{"compound": "NbMn2 Laves phase", "method": "vdW-DF2", "lattice constant a [Å]": 4.905, "lattice constant c [Å]": 8.078, "experimental value": "a = 4.891, c = 7.969 Å (MgZn2 type (C14))"}